DFT results

Q: What does r²SCAN give for a-In-Ga-O (In:Ga = 1:1) containing an H_i defect (sample #3, 180 atoms) (remark: a learned potential made the glass; the activation energy is too high, to judge by measurements)?
A: The migration energy for long-range transport measured from the global-minimum site, charge state +1 is 1.54 eV.

Q: What does transition-state theory on ωB97M(2)//PBE0-D3(BJ) give for the gas-phase reaction InMe2(OiPr) → InMe2(OH) + propene (remark: not checked against measurements)?
A: The log10(k∞/s⁻¹) at 200 °C is -14.6, the log10(k∞/s⁻¹) at 300 °C is -9.6 and the log10(k∞/s⁻¹) at 400 °C is -6.1.

Task: estimate the scalar-relativistic r2SCAN result for the K + Ta system (two neutral atoms in free space) (positive sign corresponds to δ+ on Ta, lowest electronic state obtained).
Answer: electric dipole moment μ(r = 0.3 Å) -1.27 D, electric dipole moment μ(r = 0.35 Å) -1.57 D, electric dipole moment μ(r = 0.4 Å) -2.11 D, electric dipole moment μ(r = 0.45 Å) -2.14 D, electric dipole moment μ(r = 0.5 Å) -2.28 D and electric dipole moment μ(r = 0.6 Å) -2.18 D

Task: estimate the DD-r2SCAN result for the Co_Si defect in 4H-SiC (space group P6₃mc, #186) (at a hexagonal (h) Si lattice site, total spin moment 0 μB in the +1 charge state and 1 μB in the 0 charge state).
Answer: (+1/0) level relative to the valence band maximum 0.95 eV and (+1/0) level's depth below the conduction band minimum 2.55 eV

Q: What does r²SCAN give for a Ga atom (bonded to 4 O; 3.89 Å from the defect) at an O vacancy holding one H (charge +1; as H on metal; the missing O was bonded to 1 Ga and 2 Zn; nearest metals Ga at 1.6 Å, Zn at 2.0 Å, Zn at 2.1 Å, Zn at 3.4 Å and Ga at 3.6 Å) in amorphous InGaZnO4 of low density (5.24 g/cm³) (remark: such values missed their lab check; a learned potential made the glass)?
A: The C_Q(⁷¹Ga) is 12.2 MHz and the η_Q is 0.17.

Q: What does LAK ΔSCF on r2SCAN geometries give for a Zn atom (neighbours O at 1.90, 1.98 and 2.15 Å; H at 1.62 Å; nearest metal Ga at 2.63 Å; 1.62 Å from the defect) at an O vacancy holding one H (charge -1; as H on metal; the missing O was bonded to 2 In, 1 Ga and 1 Zn; nearest metals In at 2.1 Å, Zn at 2.1 Å, Ga at 2.1 Å, In at 2.2 Å and Zn at 3.3 Å) in amorphous In-Ga-Zn oxide (In:Ga:Zn = 2:1:3) (remark: not checked against measurements; a learned potential made the glass; metals trap two of the electrons, and in HSE06 such forms are almost never as stable as charge +1; includes a lasting rearrangement of the glass; without the cell's charged background, about 0.2 eV higher per unit of positive charge)?
A: The Zn 2p binding energy relative to the average for zinc in the defect-free film is 0.61 eV.

Q: What does HSE06+rVV10 on r2SCAN+rVV10 geometries give for 1T-PtS₂ monolayer, free-standing, with one top-side S point vacancy and one Ta atom (deposited from above, final relaxed position, 47 atoms in the periodic sheet)?
A: The E_HOMO vs. vacuum level on the side with the atom is -6.13 eV and the LUMO energy relative to the vacuum level on the atom's side is -5.13 eV.

Q: What does r2SCAN+rVV10 give for the reaction In* + 3 F* + H2(g) → In vacancy + InHF2(g) + HF(g) at a top In atom (originally bonded to 6 F) on (011̄2)-oriented InF₃ surface (surface area of 1.17 nm² per cell) (remark: this method missed its lab check on which materials etch)?
A: The overall reaction energy, normalized per atom removed is 5.16 eV.

Task: estimate the B2GP-PLYP-D3(BJ)//ωB97X-D3(BJ) result for the gas-phase ion-pair formation e⁻ + Zr(NMe2)(OH) → Zr(NMe2)⁺ (rearranged) + OH⁻ + e⁻ (remark: not checked against measurements; a ground state's spin is unsure).
Answer: E_th (thermochemical, 0 K) 9.36 eV

Q: What does RPBE ΔSCF on r2SCAN+rVV10 geometries give for a Hf atom (bonded to 10 C and 2 Cl, and to O of the surface) of intact adsorbed HfCp2Cl2 on O(2×2)/Ru(0001) surface with hcp-site O at 1/4 ML coverage (adsorbate coverage of 0.99 per nm²) (remark: not checked against measurements; less sure for a transition metal in a compound)?
A: The core-level Hf 4f7/2 binding-energy shift (relative to Hf bonded to 2 Cl and 10 C in gaseous HfCp2Cl2, after adding the adsorbate-free surface's work function) is -0.59 eV.

Q: What does RPBE//rev-vdW-DF2 give for the dissociation step *CHCHC → *CHC + *CH on the (211) facet of Ir (remark: not checked against measurements)?
A: The Δ_rE for separately adsorbed species is -0.15 eV.

Q: What does r2SCAN+rVV10 give for wurtzite GaN with 4.17% Mg on the cation sublattice and 4.17% O on the anion sublattice (zero external stress, random alloy modelled by one Ga₄₆Mg₂N₄₆O₂ SQS)?
A: The crystallographic density is 5.990 g/cm^3, the effective IR-active phonon frequency for E ⊥ c is 550 1/cm and the effective polar optical phonon frequency parallel to the c axis is 521 1/cm.